Simulation summary

single Mn atom on unsupported monolayer hexagonal BN with one B vacancy at 2% equibiaxial tensile strain, landing site, 71 atoms in the sheet supercell; r2SCAN+rVV10; energy of the highest occupied state referenced to the atom-side vacuum level -4.28 eV; E_LUMO vs. vacuum level on the side with the atom -3.73 eV
Re single atom + 2 V_S2 (adjacent columns) in free-standing 1H-MoS2 monolayer, landing site, 77 atoms in the sheet supercell; r2SCAN+rVV10; energy of the highest occupied state referenced to the atom-side vacuum level -5.53 eV; E_LUMO vs. vacuum level on the side with the atom -5.11 eV
single Pd atom on freestanding pristine monolayer 1H-MoS2, landing site, 81 atoms in the sheet supercell; r2SCAN+rVV10; energy of the highest occupied state referenced to the atom-side vacuum level -5.80 eV; E_LUMO vs. vacuum level on the side with the atom -4.22 eV
one Nb atom on a free-standing trigonal-prismatic (1H) MoS2 monolayer lacking one S atom in the upper face and the S atom directly beneath it, landing site, 79 atoms in the sheet supercell; r2SCAN+rVV10; energy of the highest occupied state referenced to the atom-side vacuum level -5.07 eV; E_LUMO vs. vacuum level on the side with the atom -4.53 eV
one Ti atom on a free-standing trigonal-prismatic (1H) MoTe2 monolayer lacking one Te atom in the upper face and the Te atom directly beneath it, landing site, 61 atoms in the sheet supercell; HSE06+rVV10 on r2SCAN+rVV10 geometries; energy of the highest occupied state referenced to the atom-side vacuum level -5.06 eV; E_LUMO vs. vacuum level on the side with the atom -3.74 eV
isolated Ru atom on defective free-standing ML 1H-MoTe2 (one V_Te, upper Te sublayer), landing site when arriving from above, periodic 62-atom sheet; HSE06+rVV10 on r2SCAN+rVV10 geometries; energy of the highest occupied state referenced to the atom-side vacuum level -5.27 eV; E_LUMO vs. vacuum level on the side with the atom -4.27 eV
lone nickel atom on a free-standing one-layer 1T-ZrS2 membrane with one missing S atom in the top face, landing site when arriving from above, periodic 47-atom sheet; r2SCAN+rVV10; energy of the highest occupied state referenced to the atom-side vacuum level -5.60 eV; E_LUMO vs. vacuum level on the side with the atom -5.12 eV
single Fe atom on Se-deficient freestanding monolayer 1T-HfSe2, with a closest pair of Se atoms removed from the top and bottom surfaces, landing site, 46 atoms in the sheet supercell; HSE06+rVV10 on r2SCAN+rVV10 geometries (remark: the spin state depends on the k-mesh); energy of the highest occupied state referenced to the atom-side vacuum level -5.00 eV; E_LUMO vs. vacuum level on the side with the atom -4.70 eV
one Mo atom on free-standing monolayer 1H-WS2 with one W vacancy, where it lands, in a periodic sheet of 80 atoms; r2SCAN+rVV10; energy of the highest occupied state referenced to the atom-side vacuum level -5.96 eV; E_LUMO vs. vacuum level on the side with the atom -4.02 eV
isolated Na atom on defective free-standing ML 1H-WSe2 (one V_Se, upper Se sublayer), landing site when arriving from above, periodic 80-atom sheet; HSE06+rVV10 on r2SCAN+rVV10 geometries; energy of the highest occupied state referenced to the atom-side vacuum level -4.53 eV; E_LUMO vs. vacuum level on the side with the atom -3.45 eV
one Ir atom on a free-standing pristine ZrS2 monolayer with the octahedral 1T structure, landing site, 48 atoms in the sheet supercell; r2SCAN+rVV10; energy of the highest occupied state referenced to the atom-side vacuum level -5.88 eV; E_LUMO vs. vacuum level on the side with the atom -5.56 eV
one Ir atom on defective free-standing monolayer 1H-MoS2 (a single V_S in the upper face) under 6% biaxial tension, landing site when arriving from above, periodic 80-atom sheet; r2SCAN+rVV10; energy of the highest occupied state referenced to the atom-side vacuum level -5.67 eV; E_LUMO vs. vacuum level on the side with the atom -5.47 eV
Fe single atom on free-standing 1H-phase MoS2 monolayer with one Re dopant occupying one Mo site, landing site, 81 atoms in the sheet supercell; r2SCAN+rVV10; energy of the highest occupied state referenced to the atom-side vacuum level -4.84 eV; E_LUMO vs. vacuum level on the side with the atom -4.22 eV
one Na atom on free-standing monolayer h-BN with a 21.8° tilt boundary of pentagons and heptagons, with B-B bonds, where it lands from above, in a periodic sheet of 96 atoms; HSE06+rVV10 on r2SCAN+rVV10 geometries (remark: the cell has a second, opposite boundary); energy of the highest occupied state referenced to the atom-side vacuum level -2.97 eV; E_LUMO vs. vacuum level on the side with the atom -1.88 eV
one Ag atom on free-standing monolayer 1H-MoS2 with a vacancy of one Mo and all its six S neighbours, where it lands, in a periodic sheet of 74 atoms; HSE06+rVV10 on r2SCAN+rVV10 geometries; energy of the highest occupied state referenced to the atom-side vacuum level -6.11 eV; E_LUMO vs. vacuum level on the side with the atom -5.53 eV
single Ti atom on Se-deficient freestanding monolayer 1T-PtSe2, with a closest pair of Se atoms removed from the top and bottom surfaces, landing site, 46 atoms in the sheet supercell; HSE06+rVV10 on r2SCAN+rVV10 geometries; energy of the highest occupied state referenced to the atom-side vacuum level -5.68 eV; E_LUMO vs. vacuum level on the side with the atom -4.27 eV
lone In atom on a substrate-free h-BN monolayer having a divacancy, landing site, 70 atoms in the sheet supercell; HSE06+rVV10 on r2SCAN+rVV10 geometries; energy of the highest occupied state referenced to the atom-side vacuum level -5.03 eV; E_LUMO vs. vacuum level on the side with the atom -3.35 eV
one Hf atom on free-standing monolayer 1T-ZrS2 with one S vacancy in the upper face, where it lands from above, in a periodic sheet of 47 atoms; HSE06+rVV10 on r2SCAN+rVV10 geometries; energy of the highest occupied state referenced to the atom-side vacuum level -5.11 eV; E_LUMO vs. vacuum level on the side with the atom -4.51 eV
one W atom on free-standing monolayer 1H-WSe2 with O in place of one Se of the upper face, where it lands from above, in a periodic sheet of 81 atoms; HSE06+rVV10 on r2SCAN+rVV10 geometries; energy of the highest occupied state referenced to the atom-side vacuum level -5.12 eV; E_LUMO vs. vacuum level on the side with the atom -3.68 eV
one Ru atom on free-standing monolayer 1H-MoS2 with one S vacancy in the upper face, at 6% biaxial tension, where it lands from above, in a periodic sheet of 80 atoms; r2SCAN+rVV10; energy of the highest occupied state referenced to the atom-side vacuum level -5.65 eV; E_LUMO vs. vacuum level on the side with the atom -5.25 eV
individual Ti atom on a free-standing 1H-MoS2 membrane with a defect cut from its upper face by removing one Mo and three S atoms bonded to it, landing site when arriving from above, periodic 77-atom sheet; r2SCAN+rVV10; energy of the highest occupied state referenced to the atom-side vacuum level -5.97 eV; E_LUMO vs. vacuum level on the side with the atom -5.50 eV
one Ti atom on an ideal, vacancy-free GaS ML membrane (freestanding), landing site, 64 atoms in the sheet supercell; HSE06+rVV10 on r2SCAN+rVV10 geometries; energy of the highest occupied state referenced to the atom-side vacuum level -4.08 eV; E_LUMO vs. vacuum level on the side with the atom -3.38 eV
one Na atom on substrate-free monolayer 1H-MoSe2 with one vacant Mo site, landing site, 80 atoms in the sheet supercell; HSE06+rVV10 on r2SCAN+rVV10 geometries; energy of the highest occupied state referenced to the atom-side vacuum level -4.94 eV; E_LUMO vs. vacuum level on the side with the atom -4.20 eV
single Nb atom on freestanding pristine monolayer 1H-WS2, landing site, 81 atoms in the sheet supercell; HSE06+rVV10 on r2SCAN+rVV10 geometries; energy of the highest occupied state referenced to the atom-side vacuum level -4.45 eV; E_LUMO vs. vacuum level on the side with the atom -3.44 eV